Computed values

macedonite (TiPbO3), +2% biaxial strain parallel to (001), zero out-of-plane strain; GW (G₀W₀@PBE); calculated smallest direct gap: 3.853 eV
Zr2CaBaO6 [Pmm2]; DFT (PBE); calculated smallest direct gap: 3.411 eV
Zn5S3Se2 [Cm], +3% [001] uniaxial strain; r2SCAN meta-GGA; calculated smallest direct gap: 2.075 eV
2H-SiC [P63mc]; GW (G₀W₀@PBE); calculated smallest direct gap: 4.920 eV [expt.: SiC (3C, F-43m): smallest direct gap 6.0 eV (298 K)]